We ran PET-OMat-S (machine-learned potential) on MgAuZn2Ge [I4mm, #107] and found that its elastic constant C44 is 11.81 GPa, its Poisson's ratio (Voigt–Reuss–Hill average) is 0.382, its longitudinal wave velocity of the polycrystalline aggregate is 3.456 km/s, its polycrystalline shear wave velocity is 1.508 km/s and its Debye temperature from elastic constants is 192.3 K.

When Sc2CoCrO6 [R-3, #148] is calculated with DFT-PBEsol, the elastic constant C44 is 85.75 GPa, the largest on-site spin moment is 2.176 μB, the Poisson's ratio (Voigt–Reuss–Hill average) is 0.287, the longitudinal wave velocity of the polycrystalline aggregate is 7.620 km/s, the polycrystalline shear wave velocity is 4.167 km/s and the Debye temperature from elastic constants is 643.7 K.